{"formula": "gaseous Mg(NH2)(OiPr)", "case": "name: amido(isopropoxo)magnesium", "xc": "B2GP-PLYP-D3(BJ)//ωB97X-D3(BJ)", "remark": "not checked against measurements", "vertical IP [eV]": 8.83, "ionization energy (adiabatic) [eV]": 8.57, "EA_ad [eV]": 0.31, "vertical detachment energy of the anion [eV]": 0.94}
{"formula": "H_i in a-In-Zn-O (In:Zn = 1:2)", "case": "q = -1, hydroxyl site: O coordinated by Zn (1.98 Å), Zn (2.10 Å), Zn (2.14 Å), next O 1.85 Å away from H", "xc": "r2SCAN meta-GGA", "remark": "a learned potential made the glass; this method's wavenumbers just missed their lab check", "calculated harmonic O-H stretch frequency [cm⁻¹]": 3329, "O-H bond length [Å]": 0.986, "Bader net charge on hydrogen [e]": 0.61}
{"formula": "zinc-blende gallium monophosphide", "sg": "F-43m", "case": "point defect O(i), under the most favourable growth conditions for the dopant, Δμ_O = -3.2 eV relative to the elemental phase", "xc": "r2SCAN with HSE06 band edges", "remark": "a lower state may be missing; not checked against measurements", "E_form at the VBM (q = 0) [eV]": 1.88, "E_form at the VBM (q = -2) [eV]": 5.90, "defect formation enthalpy with the Fermi energy at midgap [eV]": 1.88}
{"formula": "aqueous cleavage of the Si-O bond of Si(OH)-O at a corner of the cage Si4O6, whose other corners bear H (a cluster model of SiO2) by water", "case": "3 additional explicit water molecules, pure water, associative mechanism", "xc": "r2SCAN-D4/SMD//B3LYP-D4", "remark": "this method missed its lab check; in ωB97M-V/SMD it lies below a neighboring minimum, so is no barrier from that side", "ΔG(separated reactants → TS2) at 25 °C (H transfer) [kJ mol⁻¹]": 28.2}
{"formula": "monoclinic hafnium(IV) oxide", "case": "point defect Au(i), net magnetization 1 μB (q = +2), 0 μB (q = +1)", "xc": "HSE06 hybrid DFT", "remark": "one charge is never the lowest (negative U); the host also self-traps holes; such energies were too low in their lab check", "vertical emission energy for radiative capture of a hole by the defect in charge state +1 [eV]": 0.34, "vertical photoionisation energy for hole release from charge state +2 [eV]": 3.84}
{"formula": "elementary step CCHCHCHC(C)O* + O* → CCHCHCC(C)O* + OH* on Ir(211)", "xc": "RPBE//rev-vdW-DF2", "ETS − EIS, with the reactants adsorbed separately as the initial state [eV]": 1.83}
{"formula": "clean Si(001)-2×1", "case": "band of the twist of SiH2 bonded to C and Ge (mixed with the rock of CH3 bonded to Si; one mode per cell) at the reacting site after the step SiH3CH3(g) → SiH2CH3* + H* (at neighbouring atoms of two dimers in one row (bare Si and bare Ge)), 2.4 nm² cell", "xc": "rev-vdW-DF2", "remark": "not checked against measurements; the product may have lower forms", "IR intensity per cell from the dynamic dipole normal to the surface [km/mol]": 0.0}
{"formula": "near-interfacial nitrogen vacancy in the Si4O5N2/Si(001) system", "case": "within a-Si4O5N2, 0.1 Å beyond interface 2, first shell of 3 Si", "xc": "HSE06 hybrid DFT", "remark": "one site in one model; a metastable level; the defect moves or rebonds away from this site; this method missed its lab check", "Fermi energy relative to the Si VBM at which charge states +1 and 0 are equally stable [eV]": 1.06, "distance of the (+1/0) trap level below EC of Si [eV]": 0.07, "Fermi level above the amorphous Si4O5N2 VBM at which charge states +1 and 0 have equal formation energy [eV]": 3.28, "Ec − E(+1/0), amorphous Si4O5N2 [eV]": 2.73}
{"formula": "trivalent Si center back-bonded to two Si atoms and one O atom near the interface of Si(001)/SiO2/HfO2", "case": "0.5 Å into the Si from interface 4, the lower (001) face of Si against SiO2, total charge 0, reaction: Si-H + H′2 → Si-H′ + HH′", "xc": "r2SCAN+rVV10", "remark": "one path at one site in one model; the reactants have a lower arrangement; the same calculation in HSE06 missed its lab check", "forward activation energy [eV]": 1.60, "ΔE = E_final − E_initial [eV]": -0.69}
{"formula": "layer of adsorbed CH3 on Si-terminated TiSi(210) (lattice parameters b < c < a)", "case": "periodic surface cell of 0.97 square nanometres", "xc": "RPBE//rev-vdW-DF2", "remark": "not checked against measurements", "average adsorption energy per adsorbate at a coverage of 1.0 nm⁻² (negative if bound) [eV]": -1.43}
{"formula": "an extra Co atom in porous organosilicate glass (SiCOH) with two methyl groups to three Si", "case": "charge +1, mean over cells' lowest sites", "xc": "r2SCAN meta-GGA", "remark": "this method missed its lab check; the glass is a bond-switching model", "d_min(Co–X), X = any neighbouring atom [Å]": 1.99}
{"formula": "TaH3/ε-TaN(10-11) (N-terminated surface)", "xc": "RPBE//rev-vdW-DF2", "remark": "the same calculation in rev-vdW-DF2 missed its lab check", "E_f relative to Ta(s) and H2(g) [eV]": -0.83}
{"formula": "NiSi", "sg": "Pnma", "case": "interstitial S, most stable site, S takes a site of Ni and pushes that atom out, S next to 2 Ni and 4 Si, host Ni displaced off the lattice sites, S taken from S2 gas", "xc": "PBEsol on rescaled r2SCAN geometries", "remark": "not checked against measurements", "solution energy E_sol excluding zero-point energy [eV]": 2.47, "zero-point-corrected dissolution energy (zero-point term from r²SCAN) [eV]": 2.51}
{"formula": "β-Ga2O3 (C2/m) with Ti on 4.17% of the Ga sites (1.6×10²¹ cm⁻³)", "case": "periodic array of neutral dopants, site beside 6 O, at the undoped r2SCAN lattice, site symmetry m, no spin-orbit coupling", "xc": "LAK on r2SCAN geometries", "remark": "not checked against measurements; the band is ill-defined, so it's taken as rigid; dopant states pin the Fermi level, so the carrier count is an estimate", "Fermi level position above the CBM [eV]": 0.131}
{"formula": "Si2Cl6 on Si-terminated HfSi(210) (b < c < a setting)", "xc": "detailed balance with unit sticking on optB88-vdW//rev-vdW-DF2", "remark": "the same calculation in rev-vdW-DF2 missed its lab check on binding energies; a pose with a barely broken bond is lower; some starts fell apart, so it may be short-lived", "common logarithm of the desorption rate coefficient k_des in s⁻¹ at 200 °C": 0.3, "common logarithm of the desorption rate coefficient k_des in s⁻¹ at 300 °C": 3.2, "common logarithm of the desorption rate coefficient k_des in s⁻¹ at 400 °C": 5.2}
{"formula": "a shorted capacitor of polar (Pca21) Hf0.5Zr0.5O2 (111) between Ru(0001) electrodes", "case": "6 cation planes thick, ordered alloy, hcp Ru strained to fit the film, abrupt single-domain model, polarization counted from cubic fluorite, with 1/2 H added for each outermost cation at its top interface, polarized away from the top interface", "xc": "PBEsol on r2SCAN+rVV10 geometries", "remark": "not checked against measurements", "top-interface n-type SBH change from its stoichiometric value [eV]": 0.04}
{"formula": "the aqueous cleavage of the Ti-N bond of Ti(OOH)(OH)2-NHTi(OH)3 (a cluster model of titanium nitride in peroxide) by HO2⁻ (keeping its O-O bond)", "case": "3 further explicit waters, etchant at 1 mol/L, a path on which the metal first binds the new group", "xc": "LC-ωPBE-D3(BJ)/SMD//B3LYP-D4", "remark": "this method missed its lab check; includes the metal's uptake of water; the metal may hold too few waters; forms with a further bridge, which can be much lower, were left out", "ΔG(separated reactants → reactant complex) at 25 °C [kJ mol⁻¹]": -40.5, "G(first intermediate) − G(separated reactants) at 25 °C (intermediate with the bond intact and a new non-water group on the metal) [kJ mol⁻¹]": -33.0, "Gibbs free energy change from the isolated reactants to the second transition state (involving 2 H transfers) at 25 °C [kJ mol⁻¹]": -9.9, "second-intermediate free energy referenced to the free reactants (bond not yet broken, entering group other than water bonded to the metal, 25 °C) [kJ mol⁻¹]": -49.4, "free energy of the third transition state (Ti–O bond forming, hydrogen transfer) with respect to the isolated reactants at 25 °C [kJ mol⁻¹]": -40.7, "Gibbs energy ΔG at 25 °C of the third intermediate referenced to the separated reactants (uncleaved bond, new ligand other than water at the metal centre) [kJ mol⁻¹]": -63.8}
{"formula": "ferroelectric o-phase (Pca21) of bulk Hf0.5Zr0.5O2", "case": "ordered alloy, at +2% biaxial strain in its (001) plane", "xc": "r2SCAN+rVV10", "remark": "not checked against measurements", "edge a of its 12-atom cell [Å]": 5.350, "edge b of its 12-atom cell [Å]": 5.136, "edge c of its 12-atom cell [Å]": 4.998}
{"formula": "F⁻-induced Si–O bond scission of SiH3-OH in water", "case": "extra explicit waters: 3, etchant: 1 M, mechanism: associative", "xc": "ωB97M-V/SMD//B3LYP-D4", "remark": "this method missed its lab check; the change with temperature is unreliable; rough, as its top isn't a saddle", "ΔG‡ at 80 °C (maximum rise in G from the reactants or any prior minimum) [kJ mol⁻¹]": 91.3, "common logarithm of the transition-state theory (TST) rate per bond per second in 1 molar etchant at 80 °C": -0.6}
{"formula": "α-cristobalite SiO2(101) with 4.9 single silanols per nm²", "case": "reaction O-AlMe2* + H → O-AlMe* + CH4 (ligand's removal by a hydrogen atom; following O-H* + AlMe3 → O-AlMe2* + CH4; the grafted Al is bonded to one O and one OH of the surface), 1.63 nm² cell", "xc": "RPBE//r2SCAN+rVV10", "remark": "not checked against measurements", "activation energy from the adsorbed state [eV]": 0.61, "ETS − E(separated reactants) [eV]": 0.68, "Eb,rev referenced to the adsorbed products [eV]": 1.85, "overall kinetic barrier for reaction and desorption (largest cumulative climb between any state and a later one) [eV]": 0.68}
{"formula": "gaseous Ru(allyl)Br(CO)", "case": "name: (allyl)bromo(carbonyl)ruthenium", "xc": "binary-encounter-Bethe (BEB) theory on Hartree-Fock orbitals with an ωB97M-V threshold", "remark": "not checked against measurements; Hartree-Fock's electronic state may differ from DFT's", "total electron ionization cross section at 70 eV [Å²]": 18.3, "total electron ionization cross section at 100 eV [Å²]": 17.9, "total electron ionization cross section at 200 eV [Å²]": 14.4, "total electron ionization cross section at 500 eV [Å²]": 8.59, "total electron ionization cross section at 1000 eV [Å²]": 5.24}
{"formula": "loss of one Cl atom from adsorbed MoOCl4 to the Mo(110) surface, leaving MoOCl3* and Cl*, at a boron precoverage of 23.2 atoms per nm²", "case": "periodic surface cell of 1.12 square nanometres", "xc": "harmonic transition-state theory on rev-vdW-DF2", "remark": "this method missed its lab check on clean surfaces' barriers", "log10 of the reverse rate constant in s⁻¹ at 300 °C, per site at unit coverages": -5.6, "log10 γ at 300 °C, γ = reaction probability per gas-surface collision": 0.0}
{"formula": "dissociative electron attachment to gas-phase ZnHCl yielding ZnCl⁻ + H", "xc": "r2SCAN-D4//ωB97X-D3(BJ)", "remark": "not checked against measurements", "0 K thermochemical threshold energy [eV]": 1.29}
{"formula": "lanthanum- and germanium-doped Pca2_1 ZrO2 with the two dopants on 6.25% and 3.12% of the cation sites respectively and 1.56% of the O sites vacant for charge compensation", "case": "fully relaxed, one Zr29La2GeO63 SQS, uniform shift-across (SA) switching path through Pbcm, O passing through the cation planes", "xc": "r2SCAN+rVV10", "remark": "not checked against measurements", "polarization reversal barrier [meV per formula unit]": 126.7, "relative energy of the reversed state (initial state = 0, dopants not redistributed) [meV per formula unit]": 13.6, "ferroelectric polarization Ps along c, half of the total reversal 2P_s [μC/cm2]": 73.0}